DFT results

We ran rev-vdW-DF2 on B(ads) on the Si-terminated (011) face of PtSi (axes b < a < c, 1.3 B atoms/nm², most stable site) (remark: metastable, as a structure with a displaced host atom lies lower) and found that its B vib. freq. (fixed host, min. of 3 modes) is 220 cm^-1, its middle of the three vibrational frequencies of B (host atoms fixed) is 421 cm^-1 and its B vibrational frequency (highest of three modes, frozen lattice) is 796 cm^-1.